Relaxed structures from a DFT study of these cases:
- solid Fe(C7H8BO2)(C5H5) (C7H8BO2 has SMILES c1cc[c-](B2OCCO2)c1); molecular crystal
- gaseous Fe(C7H8BO2)(C5H5) (C7H8BO2 has SMILES c1cc[c-](B2OCCO2)c1)

They can include metastable forms, forms that only their symmetry keeps from distorting, and reference structures, such as a clean host or a free molecule. Many lattices were held, and may come from another functional.

The crystal (Fe(C7H8BO2)(C5H5)), relaxed in rev-vdW-DF2 with the lattice free:
{"group": "P2_12_12_1", "cell": {"a": 5.772, "b": 9.795, "c": 18.358}, "sites": [["B", "4a", 0.2142, 0.7688, 0.1275], ["C", "4a", 0.0282, 0.3849, 0.5785], ["C", "4a", 0.0407, 0.1641, 0.0559], ["C", "4a", 0.0451, 0.2672, 0.1114], ["C", "4a", 0.0903, 0.833, 0.6065], ["C", "4a", 0.1101, 0.0559, 0.2647], ["C", "4a", 0.1121, 0.4371, 0.3197], ["C", "4a", 0.1163, 0.5454, 0.2671], ["C", "4a", 0.1178, 0.8787, 0.1792], ["C", "4a", 0.2268, 0.731, 0.6426], ["C", "4a", 0.2344, 0.8978, 0.5531], ["C", "4a", 0.2369, 0.6044, 0.0386], ["C", "4a", 0.2468, 0.0461, 0.7319], ["Fe", "4a", 0.1268, 0.082, 0.1547], ["H", "4a", 0.0191, 0.9805, 0.8934], ["H", "4a", 0.0633, 0.062, 0.7424], ["H", "4a", 0.0893, 0.3585, 0.8815], ["H", "4a", 0.0999, 0.8307, 0.3713], ["H", "4a", 0.1079, 0.6386, 0.4779], ["H", "4a", 0.1141, 0.8542, 0.9578], ["H", "4a", 0.1564, 0.5033, 0.0454], ["H", "4a", 0.1664, 0.1315, 0.3044], ["H", "4a", 0.1723, 0.6673, 0.688], ["H", "4a", 0.1828, 0.9811, 0.5174], ["H", "4a", 0.2363, 0.3888, 0.7549], ["H", "4a", 0.2421, 0.597, 0.8527], ["H", "4a", 0.2481, 0.371, 0.4802], ["O", "4a", 0.0606, 0.2789, 0.6328], ["O", "4a", 0.088, 0.7053, 0.0732]]}

A free molecule (1 B, 12 C, 1 Fe, 13 H and 2 O atoms), relaxed in rev-vdW-DF2:
29
pbc="F F F"
H 1.794 -2.425 3.506
H 0.624 -3.004 2.277
H 3.551 -2.176 1.863
H 2.572 -3.309 0.877
H -0.187 -0.933 -2.816
H -1.782 1.204 -3.322
H -0.86 -1.921 -0.385
H -3.435 1.537 -1.198
H -2.864 -0.395 0.62
H -1.275 3.487 0.164
H 0.384 3.141 -1.95
H -0.727 1.552 1.984
H 1.96 0.994 -1.436
O 0.9 -0.944 2.342
O 2.258 -1.281 0.505
B 1.342 -0.447 1.126
C 1.434 -2.281 2.478
C 2.555 -2.356 1.426
C -0.976 -0.554 -2.17
C -1.818 0.575 -2.435
C -1.334 -1.077 -0.884
C -2.693 0.751 -1.312
C -2.392 -0.27 -0.352
C -0.504 2.725 0.076
C 0.375 2.542 -1.042
C -0.214 1.706 1.037
C 1.206 1.411 -0.771
C 0.854 0.879 0.525
Fe -0.748 0.867 -0.731

A free molecule (1 B, 12 C, 1 Fe, 13 H and 2 O atoms), relaxed in rev-vdW-DF2:
29
pbc="F F F"
H -3.755 0.891 -1.857
H -3.837 2.331 -0.791
H -1.751 1.689 -2.951
H -2.251 3.298 -2.34
H 1.654 -3.362 1.295
H 3.506 -1.804 0.072
H -0.747 -2.891 0.119
H 2.25 -0.369 -1.86
H -0.375 -1.047 -1.829
H 2.929 0.511 2.226
H 1.046 -1.029 3.418
H 1.719 1.954 0.274
H -1.33 -0.537 2.203
O -2.485 0.866 -0.203
O -0.899 2.257 -1.142
B -1.19 1.354 -0.132
C -3.161 1.593 -1.255
C -2.025 2.263 -2.049
C 1.471 -2.687 0.462
C 2.45 -1.863 -0.185
C 0.203 -2.44 -0.16
C 1.788 -1.106 -1.206
C 0.401 -1.465 -1.191
C 1.869 0.498 1.983
C 0.872 -0.316 2.614
C 1.232 1.261 0.955
C -0.381 -0.056 1.975
C -0.174 0.928 0.938
Fe 0.971 -0.723 0.617

A free molecule (1 B, 12 C, 1 Fe, 13 H and 2 O atoms), relaxed in rev-vdW-DF2:
29
pbc="F F F"
H 0.993 -3.452 2.931
H 1.162 -3.474 1.146
H 2.735 -1.793 3.177
H 3.253 -2.328 1.546
H 1.767 0.966 -2.185
H -0.315 2.453 -3.093
H 0.796 -1.431 -1.384
H -2.572 0.97 -2.847
H -1.886 -1.433 -1.788
H -3.022 2.158 0.11
H -0.764 3.634 -0.139
H -2.338 -0.251 1.154
H 1.317 2.138 0.751
O 0.058 -1.889 1.916
O 1.992 -0.667 1.596
B 0.606 -0.665 1.567
C 1.152 -2.828 2.041
C 2.408 -1.944 2.135
C 0.729 0.647 -2.243
C -0.372 1.432 -2.721
C 0.214 -0.622 -1.821
C -1.565 0.648 -2.591
C -1.203 -0.622 -2.033
C -2.022 1.849 0.406
C -0.827 2.629 0.274
C -1.662 0.579 0.957
C 0.27 1.842 0.745
C -0.235 0.56 1.178
Fe -0.668 0.892 -0.784
